First-principles data

- the reaction NH3* → NH2* + H* on Mo(110) precovered with 10.7 O per nm², 1.12 nm² cell: harmonic transition-state theory on optB88-vdW//rev-vdW-DF2 (remark: the same calculation in rev-vdW-DF2 missed its lab check on clean surfaces' barriers; the layer rearranges into a lower form than its reference; the layer has a lower arrangement that the search missed; the barrier may be too high, as the path starts above the reactants' lowest state) log10 of the backward rate constant in site⁻¹ s⁻¹ at 300 °C and unit coverages 0.2
- elementary step Ru(C2H4)Cl3* + * → RuCl3* + C2H4* on Al-terminated RuAl(100): harmonic transition-state theory on rev-vdW-DF2 (remark: this method missed its lab check on barriers; a bond is so stretched that an adsorbate may be little more than its pieces) log10 of the backward rate constant in site⁻¹ s⁻¹ at 300 °C and unit coverages 8.1
- the reaction TaH* → Ta* + H* on Si-terminated TaSi2(10-12): harmonic transition-state theory on RPBE//rev-vdW-DF2 log10 of the backward rate constant in site⁻¹ s⁻¹ at 300 °C and unit coverages 11.3
- loss of one F atom from adsorbed SiH$_{2}$F$_{2}$ to the Ir(211) surface, leaving SiH$_{2}$F* and F*: harmonic transition-state theory on r²SCAN+rVV10//rev-vdW-DF2 (remark: the same calculation in rev-vdW-DF2 missed its lab check on barriers; a pose with a barely broken bond is lower; it probably has a faster way to split) log10 of the backward rate constant in site⁻¹ s⁻¹ at 300 °C and unit coverages 5.2
- Ta(CH$_{3}$C(CH$_{2}$)CH$_{3}$)Cl$_{4}$* → TaCl$_{4}$* + CH$_{3}$C(CH$_{2}$)CH$_{3}$* on the Al-terminated Al$_{3}$Ta(110) surface: harmonic transition-state theory on r²SCAN+rVV10//rev-vdW-DF2 (remark: the same calculation in rev-vdW-DF2 missed its lab check on barriers; the program warned about an electronic state) log10 of the backward rate constant in site⁻¹ s⁻¹ at 300 °C and unit coverages 1.2
- SiHF$_{3}$_ads → SiF$_{3}$_ads + H_ads on silicon-terminated TiSi$_{2}$(111) with the C54 structure: harmonic transition-state theory on rev-vdW-DF2 (remark: this method missed its lab check on barriers; DFT didn't follow the whole path) log10 of the backward rate constant in site⁻¹ s⁻¹ at 300 °C and unit coverages 5.4, log10 of the reactive sticking probability at 300 °C -4.3
- Al(CH$_{3}$)$_{2}$F(a) → Al(CH$_{3}$)F(a) + CH$_{3}$(a) on the tungsten (110) surface: harmonic transition-state theory on RPBE//rev-vdW-DF2 (remark: no saddle, as the path falls straight to the products) log10 of the backward rate constant in site⁻¹ s⁻¹ at 300 °C and unit coverages 7.1, log10 of the reactive sticking probability at 300 °C 0.0
- the reaction Mo(HCl)(NH)Cl3* → Mo(NH)Cl3* + HCl* on Mo/N-terminated β-Mo2N(001): harmonic transition-state theory on r²SCAN+rVV10//rev-vdW-DF2 (remark: the same calculation in rev-vdW-DF2 missed its lab check on barriers; the program warned about an electronic state; only an estimate, as no saddle converged) log10 of the backward rate constant in site⁻¹ s⁻¹ at 300 °C and unit coverages 8.0
- C$_{2}$H$_{5}$(ads) → CH$_{3}$(ads) + CH$_{2}$(ads) on Si-terminated t-WSi$_{2}$(112): harmonic transition-state theory on RPBE//rev-vdW-DF2 (remark: the surface itself rearranges) log10 of the backward rate constant in site⁻¹ s⁻¹ at 300 °C and unit coverages -10.4
- the reaction HCO* → CH* + O* on Co/Si-terminated CoSi(100) precovered with 13.7 Si per nm², 1.17 nm² cell: harmonic transition-state theory on optB88-vdW//rev-vdW-DF2 (remark: the same calculation in rev-vdW-DF2 missed its lab check on clean surfaces' barriers; the barrier may be far too high, as the path may not begin at the reactant's lowest pose) log10 of the backward rate constant in site⁻¹ s⁻¹ at 300 °C and unit coverages -8.3
- Al(CH$_{3}$)$_{3}$F(a) → Al(CH$_{3}$)$_{2}$F(a) + CH$_{3}$(a) on the rhodium (111) surface: harmonic transition-state theory on optB88-vdW//rev-vdW-DF2 (remark: the same calculation in rev-vdW-DF2 missed its lab check on barriers; the path may not begin at the reactant's pose; DFT didn't follow the whole path) log10 of the backward rate constant in site⁻¹ s⁻¹ at 300 °C and unit coverages 0.0
- decomposition of chemisorbed or physisorbed PF$_{2}$ to surface-bound PF and F on Al/Ir-terminated IrAl(110): harmonic transition-state theory on r²SCAN+rVV10//rev-vdW-DF2 (remark: the same calculation in rev-vdW-DF2 missed its lab check on barriers; an adsorbate has partly split; the saddle has no imaginary mode on a rigid slab; an earlier saddle may be higher) log10 of the backward rate constant in site⁻¹ s⁻¹ at 300 °C and unit coverages 12.2